Computed values

r2SCAN+U predicts that K2BaV2(PO4)4 (space group P-1) has a bulk modulus of 52 GPa.

r²SCAN predicts that double perovskite Ba2NiMoO6 (space group Fm-3m) has a bulk modulus of 144 GPa.